First-principles data

With ωB97X-D3(BJ), we obtain for the exchange reaction InH2(CH3)(g) + SiH4(g) → InH3(g) + SiH3CH3(g) a newly formed In–H bond distance in product 1 of 1.72 angstrom, an In-H Mayer BO (bond formed, product 1) of 0.96, a net atomic charge of In in the first product by Hirshfeld partitioning of 0.45 e, a new Si–C bond length in the second product of 1.87 angstrom, a MBO of the newly formed Si–C bond in product 2 of 1.10 and a Si Hirshfeld charge (product 2) of 0.31 e.